Computed values

tetragonal RbLa2Ti2NbO10 (P4mm) by r2SCAN meta-GGA -> volumetric mass density 5.21 g cm⁻³, energy above the convex hull of competing phases 16 meV per atom, E_coh 6.64 eV/atom
tetragonal BaZn2Sb2 (I4/mmm) by r2SCAN meta-GGA -> volumetric mass density 6.13 g cm⁻³, E_coh 2.63 eV/atom, density of states at the Fermi level 0.06 per eV per atom
orthorhombic TmPtGe2 (Immm) by r2SCAN meta-GGA -> volumetric mass density 11.19 g cm⁻³, energy above the convex hull of competing phases 34 meV per atom, density of states at the Fermi level 0.26 per eV per atom
tetragonal WCo (P4/mmm) by r2SCAN meta-GGA -> volumetric mass density 15.21 g cm⁻³, energy above the convex hull of competing phases 130 meV per atom, E_coh 6.22 eV/atom, density of states at the Fermi level 0.43 per eV per atom
CaRhIn (Pnma) by r2SCAN meta-GGA -> volumetric mass density 6.54 g cm⁻³, energy above the convex hull of competing phases -13 meV per atom, E_coh 3.92 eV/atom, density of states at the Fermi level 0.51 per eV per atom
trigonal KAlWO5 (P-3m1) by r2SCAN meta-GGA -> volumetric mass density 4.63 g cm⁻³, E_coh 5.91 eV/atom
matlockite-type SrBrF (P4/nmm) by r2SCAN+rVV10 -> volumetric mass density 4.81 g cm⁻³, energy above the convex hull of competing phases -76 meV per atom, E_coh 4.87 eV/atom
trigonal SrBe9O10 (P3) by r2SCAN meta-GGA -> volumetric mass density 3.07 g cm⁻³, E_coh 6.07 eV/atom
BaCaZn2 (Pmmn) by r2SCAN meta-GGA -> volumetric mass density 3.94 g cm⁻³, energy above the convex hull of competing phases 47 meV per atom, E_coh 1.96 eV/atom, density of states at the Fermi level 0.87 per eV per atom
orthorhombic Pr4O4Se3 (Amm2) by DFT (PBE) -> volumetric mass density 6.24 g cm⁻³, energy above the convex hull of competing phases -21 meV per atom [expt.: Pr4O4Se3 (phase not stated): density 6.48 g/cm³ (X-ray density)]
hexagonal FeB2 (P6/mmm) by r2SCAN meta-GGA -> volumetric mass density 5.71 g cm⁻³, E_coh 5.62 eV/atom
rhombohedral LiCuF2 (R-3m) by r2SCAN meta-GGA -> volumetric mass density 4.35 g cm⁻³, energy above the convex hull of competing phases 51 meV per atom, E_coh 4.03 eV/atom
triclinic LiNiF3 (P1) by r2SCAN+rVV10 -> volumetric mass density 4.22 g cm⁻³, energy above the convex hull of competing phases 39 meV per atom, E_coh 4.45 eV/atom
tetragonal EuSiF6 (P42/mcm) by r2SCAN meta-GGA -> volumetric mass density 4.84 g cm⁻³, energy above the convex hull of competing phases 30 meV per atom, E_coh 5.23 eV/atom
orthorhombic CoB2O3F2 (Cmc21) by r2SCAN+rVV10 -> volumetric mass density 3.61 g cm⁻³, energy above the convex hull of competing phases 6 meV per atom, E_coh 5.94 eV/atom
Th2Se3S (P21) by r2SCAN+rVV10 -> volumetric mass density 7.14 g cm⁻³, energy above the convex hull of competing phases 80 meV per atom, E_coh 6.04 eV/atom